DFT results

r²SCAN gives B20 CrSi a density of states within about 0.2 eV of the Fermi level of 0.967 states/eV per atom. r²SCAN predicts that NbVC2 in P4/mmm (on the lattice of TaNbC2) has a density of states within about 0.2 eV of the Fermi level of 0.578 states/eV per atom and a mean Fermi velocity of 4.674 10⁵ m/s. GGA-PBE predicts that NiRuGe2 in P2_1 (remark: doubtful) has a density of states within about 0.2 eV of the Fermi level of 0.210 states/eV per atom. GGA-PBE gives HfNbN2 in P-6m2 (on the lattice of HfMoN2) a density of states within about 0.2 eV of the Fermi level of 0.489 states/eV per atom and a mean Fermi velocity of 5.484 10⁵ m/s.